* A-Gd2O3: PBE shear modulus (Hill average) 40.06 GPa, Young's modulus (Hill average) 109.2 GPa, elastic constant C11 225.2 GPa, elastic constant C12 131.9 GPa, elastic constant C13 89.66 GPa, elastic constant C33 160.5 GPa [experiment: Gd2O3 (monoclinic, C2/m): shear modulus = 58 GPa (polycrystal, 293 K, zero porosity, read from graph); Gd2O3 (phase not stated): Young's modulus = 124 GPa (ceramic, containing about 2% Tb, sintered at 1500 C)]
* GeSi2 (P3m1): CHGNet 0.3.0 (machine-learned potential) shear modulus (Hill average) 10.89 GPa, Young's modulus (Hill average) 30.87 GPa, elastic constant C11 85.52 GPa, elastic constant C12 51.45 GPa, elastic constant C13 48.86 GPa, elastic constant C33 91.03 GPa